First-principles data

Task: estimate the GGA-PBEsol result for Sc_Ga in zinc blende gallium monoarsenide (neutral) (remark: from a small supercell, whose images affect the defect strongly).
Answer: distance between Sc and its 4 nearest As neighbours 2.58 angstrom and Sc–As stretching force constant for the 4 nearest As neighbors 6.7 eV/Å²